Simulation summary

We ran r²SCAN on AgCrTiS4 (I212121) and found that its conduction-band effective mass along a is 0.36 mₑ, its electron effective mass along b is 0.45 mₑ and its electron effective mass along c is 1.9 mₑ.

When In2Pd3Hf (#65) is calculated with r²SCAN, the shear modulus is 43.0 GPa, the E-modulus is 116 GPa, the Poisson's ratio is 0.35, the density is 11.3 g/cm^3, the B is 132 GPa and the AU is 0.40.